First-principles data

Calculations on monoclinic Cu2ZnSiTe2S2 (C2, no. 5) with r2SCAN meta-GGA yield a hole effective mass at 29° from the normal to the ab plane of 0.78 m_e, a hole mass along the b-axis of 0.94 m_e and a hole band mass in a direction inclined at 29° to [100] of 1.5 m_e.